Simulation summary

LDA predicts that trigonal Te has an incompressibility of 40 GPa. When Te (P3221) is measured, the bulk modulus is 23 GPa (measurement temperature between 1 and 300 K).